Computed values

- AlH3(N(CH3)3) adsorbed on Mo(110) precovered with 2.3 acac per nm², 1.75 nm² cell, acac: acetylacetonate: RPBE//rev-vdW-DF2 (remark: the same calculation in rev-vdW-DF2 missed its lab check on clean surfaces; it may split as it lands; an adsorbed state may be short-lived; the layer has a lower arrangement that the search missed; the clean surface's cell may differ in width) adsorption energy difference from the bare surface (positive if weaker) 1.32 eV
- CH3OH adsorbed on Ir(111) precovered with 1.9 hfac per nm², 1.61 nm² cell, hfac: hexafluoroacetylacetonate: r2SCAN+rVV10//rev-vdW-DF2 (remark: the same calculation in rev-vdW-DF2 missed its lab check on clean surfaces; the clean surface's cell may differ in width) adsorption energy difference from the bare surface (positive if weaker) -0.33 eV
- CH₂OH adsorbed on Ru(10-15) precovered with 1.2 dmbd per nm², 1.69 nm² cell, dmbd: 2,3-dimethylbutadiene: RPBE//rev-vdW-DF2 (remark: the same calculation in rev-vdW-DF2 missed its lab check on clean surfaces; the clean surface's cell may differ in width) adsorption energy difference from the bare surface (positive if weaker) 0.04 eV
- H adatom on Al-precovered (7.4 per nm²), Al-terminated RuAl(100), cell cross-section 1.07 nm^2: r2SCAN+rVV10//rev-vdW-DF2 (remark: the same calculation in rev-vdW-DF2 missed its lab check on clean surfaces; the clean surface was searched harder than the layer) adsorption energy difference from the bare surface (positive if weaker) 0.11 eV